Simulation summary

Task: estimate the RPBE on rescaled r2SCAN geometries result for (100) cleavage with Y replacing Mo atoms at the fracture plane in molybdenum in Im-3m, cubic (Γ_Y = 2.52 nm⁻² (1 per 4 primitive 2D cells), cell charge q = 0, cleaved between atomic planes spaced by 1.58 Å) (remark: the same calculation in r2SCAN missed its lab check; may be of another magnetic state).
Answer: segregation energy per Y atom from the bulk to the relaxed fracture surface (negative for an embrittler) -3.22 eV and relaxed (W_sep − W_sep,pure)/W_sep,pure -21.5 %